ordered In0.8Ga0.2As0.2P0.2Sb0.6 (Cm) by PW91 (remark: doubtful: it includes the strain energy of another functional's geometry) -> excess enthalpy over a mechanical mixture of Cm In4GaAs2Sb3 and Cm In4GaP2Sb3 0.799 meV per atom